First-principles data

LAK + Boltzmann transport with a constant relaxation time run on β-ditantalum nitride, crystal structure from r2SCAN (remark: the same calculation in r2SCAN missed its lab check on Hall coefficients for a constant mean free path; so anisotropic that a polycrystal's value can lie far from the mean) finished: ordinary RH (B ∥ a, B → 0, 295 K) = -2.17 ×10⁻¹⁰ m³/C, low-field ordinary Hall coefficient RH at 295 K for B ∥ c = 1.19 ×10⁻¹⁰ m³/C, ordinary ⟨RH⟩ (295 K, B → 0, orientation average) = -1.05 ×10⁻¹⁰ m³/C
r²SCAN + Boltzmann transport with a constant mean free path run on Li2ZnGe (space group P63/mmc), r2SCAN structure (remark: this method missed its lab check; the bands' parts of the mean Hall coefficient nearly cancel, so unequal scattering could change even its sign; so anisotropic that a polycrystal's value can lie far from the mean) finished: ordinary RH (B ∥ a, B → 0, 295 K) = -25.0 ×10⁻¹⁰ m³/C, low-field ordinary Hall coefficient RH at 295 K for B ∥ c = 29.3 ×10⁻¹⁰ m³/C, ordinary ⟨RH⟩ (295 K, B → 0, orientation average) = -6.93 ×10⁻¹⁰ m³/C
HSE06 + Boltzmann transport with a constant relaxation time run on Mo2SbS2 (space group P21/m, #11), r2SCAN-relaxed structure, b < a < c (remark: the same calculation in r2SCAN missed its lab check on Hall coefficients for a constant mean free path; so anisotropic that a polycrystal's value can lie far from the mean) finished: ordinary ⟨RH⟩ (295 K, B → 0, orientation average) = 2.36 ×10⁻¹⁰ m³/C
PBEsol + Boltzmann transport with a constant relaxation time run on Zr5Sb3Se (space group P63/mcm, #193), crystal structure from r2SCAN (remark: the same calculation in r2SCAN missed its lab check on Hall coefficients for a constant mean free path) finished: ordinary RH (B ∥ a, B → 0, 295 K) = -0.884 ×10⁻¹⁰ m³/C, low-field ordinary Hall coefficient RH at 295 K for B ∥ c = 7.19 ×10⁻¹⁰ m³/C, ordinary ⟨RH⟩ (295 K, B → 0, orientation average) = 1.81 ×10⁻¹⁰ m³/C
r²SCAN+SOC + Boltzmann transport with a constant relaxation time run on ZrRuAs (space group P-62m, #189), crystal structure from r2SCAN (remark: the same calculation in r2SCAN missed its lab check on Hall coefficients for a constant mean free path; so anisotropic that a polycrystal's value can lie far from the mean) finished: ordinary RH (B ∥ a, B → 0, 295 K) = -1.38 ×10⁻¹⁰ m³/C, low-field ordinary Hall coefficient RH at 295 K for B ∥ c = 20.6 ×10⁻¹⁰ m³/C, ordinary ⟨RH⟩ (295 K, B → 0, orientation average) = 5.96 ×10⁻¹⁰ m³/C
r²SCAN + Boltzmann transport with a constant mean free path run on CdI2-type hafnium ditelluride, crystal structure from r2SCAN (remark: this method missed its lab check; without dispersion, so weakly bound layers or chains may lie too far apart; its Fermi surface is small, so slight doping could change this greatly; it has a gap, or nearly one, in some functional, so may be no metal; the lattice has imaginary phonons at 295 K in one or more functionals; the mean Hall coefficient's sign depends on the scattering that is assumed; so anisotropic that a polycrystal's value can lie far from the mean) finished: ordinary RH (B ∥ a, B → 0, 295 K) = -421 ×10⁻¹⁰ m³/C, low-field ordinary Hall coefficient RH at 295 K for B ∥ c = 280 ×10⁻¹⁰ m³/C, ordinary ⟨RH⟩ (295 K, B → 0, orientation average) = -187 ×10⁻¹⁰ m³/C
r²SCAN+SOC + Boltzmann transport with a constant mean free path run on CaPtAs (space group I41md, #109), crystal structure from r2SCAN (remark: the same calculation in r2SCAN missed its lab check; a component's sign depends on the scattering that is assumed; so anisotropic that a polycrystal's value can lie far from the mean) finished: ordinary RH (B ∥ a, B → 0, 295 K) = 6.34 ×10⁻¹⁰ m³/C, low-field ordinary Hall coefficient RH at 295 K for B ∥ c = 0.530 ×10⁻¹⁰ m³/C, ordinary ⟨RH⟩ (295 K, B → 0, orientation average) = 4.40 ×10⁻¹⁰ m³/C
HSE06 + Boltzmann transport with a constant mean free path run on Ca5Ge3 (space group I4/mcm), r2SCAN structure (remark: the same calculation in r2SCAN missed its lab check; the structure isn't fully relaxed; its Fermi surface is small, so slight doping could change this greatly; a component's sign depends on the scattering that is assumed) finished: ordinary RH (B ∥ a, B → 0, 295 K) = 45.0 ×10⁻¹⁰ m³/C, low-field ordinary Hall coefficient RH at 295 K for B ∥ c = -127 ×10⁻¹⁰ m³/C, ordinary ⟨RH⟩ (295 K, B → 0, orientation average) = -12.5 ×10⁻¹⁰ m³/C
LAK + Boltzmann transport with a constant mean free path run on ScOs3B4 (space group Cmcm, #63), r²SCAN geometry, a < c < b setting (remark: the same calculation in r2SCAN missed its lab check; the mean Hall coefficient's sign depends on the scattering that is assumed; so anisotropic that a polycrystal's value can lie far from the mean; numerically unsure, as it hardly conducts in one direction) finished: ordinary RH (B ∥ a, B → 0, 295 K) = 15.5 ×10⁻¹⁰ m³/C, ordinary RH at 295 K (H ∥ b, low-field limit, negative if electron-like) = -1.48 ×10⁻¹⁰ m³/C, low-field ordinary Hall coefficient RH at 295 K for B ∥ c = 5.74 ×10⁻¹⁰ m³/C, ordinary ⟨RH⟩ (295 K, B → 0, orientation average) = 6.59 ×10⁻¹⁰ m³/C
r²SCAN+SOC + Boltzmann transport with a constant relaxation time run on Cu2As (space group P4/nmm, #129), crystal structure from r2SCAN (remark: the same calculation in r2SCAN missed its lab check on Hall coefficients for a constant mean free path) finished: ordinary RH (B ∥ a, B → 0, 295 K) = 0.669 ×10⁻¹⁰ m³/C, low-field ordinary Hall coefficient RH at 295 K for B ∥ c = 1.46 ×10⁻¹⁰ m³/C, ordinary ⟨RH⟩ (295 K, B → 0, orientation average) = 0.934 ×10⁻¹⁰ m³/C
PBEsol + Boltzmann transport with a constant mean free path run on HfAg (space group P4/nmm, #129), crystal structure from r2SCAN (remark: the same calculation in r2SCAN missed its lab check; a component's sign depends on the scattering that is assumed) finished: ordinary RH (B ∥ a, B → 0, 295 K) = 1.58 ×10⁻¹⁰ m³/C, low-field ordinary Hall coefficient RH at 295 K for B ∥ c = -0.244 ×10⁻¹⁰ m³/C, ordinary ⟨RH⟩ (295 K, B → 0, orientation average) = 0.975 ×10⁻¹⁰ m³/C
PBEsol + Boltzmann transport with a constant mean free path run on LiLaSn2 (space group Cmcm, #63), r2SCAN cell and atomic positions, with b > a > c (remark: the same calculation in r2SCAN missed its lab check; so anisotropic that a polycrystal's value can lie far from the mean) finished: ordinary RH (B ∥ a, B → 0, 295 K) = -23.6 ×10⁻¹⁰ m³/C, ordinary RH at 295 K (H ∥ b, low-field limit, negative if electron-like) = 2.14 ×10⁻¹⁰ m³/C, low-field ordinary Hall coefficient RH at 295 K for B ∥ c = -19.2 ×10⁻¹⁰ m³/C, ordinary ⟨RH⟩ (295 K, B → 0, orientation average) = -13.5 ×10⁻¹⁰ m³/C